DFT results

CaBi₆O₄(PO₄)₄ [P1̄], negative charge carriers (e⁻) by r2SCAN + SOC -> thermopower at 900 K for a doping level of 1e+18 cm⁻³ -751 uV/K, thermopower at 900 K for a doping level of 1e+19 cm⁻³ -552 uV/K, thermopower at 900 K for a doping level of 1e+20 cm⁻³ -354 uV/K, thermopower at 900 K for a doping level of 1e+21 cm⁻³ -152 uV/K
calcium tantalum oxide Ca₃Ta₂O₈ [I4₁/a], for T = 300 K by r²SCAN -> frequency at which the normalised accumulated lattice thermal conductivity reaches 50% 46 cm-1, frequency at which the normalised accumulated lattice thermal conductivity reaches 90% 222 cm-1
CdGeAsP [I212121], holes by r2SCAN + SOC (remark: The undoped crystal's own electrons and holes change the coefficient by 10 μV/K or more up to 10¹⁸ per cm³ at 900 K, and the second set's often at heavier doping and lower temperature too. Those values hang on the gap, and on giving electrons and holes the same relaxation time. r2SCAN usually makes a gap too narrow. HSE06 gives these bands a gap of 1.07 eV) -> maximum S²σ/τ at room temperature for abs(S) ≥ 100 μV/K 7.4 ×10¹⁰ W/(m K² s), maximum S²σ/τ at 600 K for abs(S) ≥ 100 μV/K 31 ×10¹⁰ W/(m K² s)
SnSeS [C2/m], for T = 600 K by r2SCAN+rVV10 -> grain-interior phonon thermal conductivity parallel to a at 100 nm grain size 0.58 W/mK, b-axis lattice thermal conductivity of a single 100 nm grain 4.0 W/mK, lattice thermal conductivity κL of an individual 100 nm crystallite along the c axis 4.0 W/mK
nickel cobalt rhodium oxide NiCoRhO₄ [P4₁22], for T = 300 K by r2SCAN+U -> frequency at which the normalised accumulated lattice thermal conductivity reaches 50% 68 cm-1, frequency at which the normalised accumulated lattice thermal conductivity reaches 90% 140 cm-1
V₄O₅(AsO₄)₂ [P1] by r2SCAN and HSE06 -> frequency ω of the strongest infrared-active mode 547 cm-1, maximum IR mode intensity 1811 km/mol, sum of IR intensities 18226 km/mol, largest ωLO among the polar modes 960 cm-1
alpha-P₃N₅ [C2/c] by r²SCAN -> RMS displacement per Cartesian direction of N atoms at 0 K 5.5 pm, RMS displacement per Cartesian direction of N atoms at room temperature 8.2 pm, RMS displacement per Cartesian direction of P atoms at 0 K 3.7 pm, RMS displacement per Cartesian direction of P atoms at room temperature 5.6 pm
lithium thallium copper selenide LiTl₂CuSe₄ [I4̄] by r2SCAN+rVV10 -> mean force-constant self-term for Li 48 N/m, mean force-constant self-term for Tl 108 N/m, mean force-constant self-term for Cu 69 N/m, mean force-constant self-term for Se 106 N/m
BaMgGe [P4/nmm], electrons by r2SCAN + SOC (remark: The undoped crystal's own electrons and holes change the coefficient by 10 μV/K or more up to 10²⁰ per cm³ at 300 K, up to 10²⁰ at 600 K and up to 10²⁰ at 900 K, and the second set's often at heavier doping and lower temperature too. Those values, of which some even have their sign reversed, hang on the overlap, and on giving electrons and holes the same relaxation time. r2SCAN can close a real gap. HSE06 gives these bands no gap) -> thermopower at 600 K for a doping level of 1e+18 cm⁻³ 24 uV/K, thermopower at 600 K for a doping level of 1e+19 cm⁻³ 23 uV/K, thermopower at 600 K for a doping level of 1e+20 cm⁻³ 16 uV/K, thermopower at 600 K for a doping level of 1e+21 cm⁻³ -39 uV/K
HgAu2F8 [P4/mcc], holes by r2SCAN + SOC -> thermopower at 600 K for a doping level of 1e+18 cm⁻³ 815 uV/K, thermopower at 600 K for a doping level of 1e+19 cm⁻³ 616 uV/K, thermopower at 600 K for a doping level of 1e+20 cm⁻³ 419 uV/K, thermopower at 600 K for a doping level of 1e+21 cm⁻³ 226 uV/K
copper iron aluminum oxide Cu₂FeAlO₄ [P3̄m1] by r2SCAN+U -> u_rms of Cu along c at 298 K 0.058 Å, u_rms,⊥c(Cu, 298 K) 0.112 Å, u_rms of Fe along c at 298 K 0.082 Å, u_rms,⊥c(Fe, 298 K) 0.062 Å, u_rms of Al along c at 298 K 0.066 Å, u_rms,⊥c(Al, 298 K) 0.060 Å
manganese indium zirconium sulfide MnIn₂Zr₂S₆ [C2/m] by r2SCAN and PBEsol+U (remark: has imaginary modes) -> optical permittivity ε_opt 10.8, ionic permittivity 40.8, refr. index 3.29, birefringence δ 0.271, optical reflectivity at photon energies below Eg 0.285, electronic part of the polarisability (αel) 48.5 Å³ per formula unit